DFT results

We ran PBEsol on the cesium cadmium lead bromide Cs₄CdPb₃Br₁₂ (space group #229) (-1.2% biaxial strain in the (001) plane) and found that its electron effective mass m* is 0.28 mₑ. When the lithium tantalum vanadium oxide Li₂TaVO₆ (space group #83) is calculated with BLYP+U, the volume per atom is 11 Å³ per atom.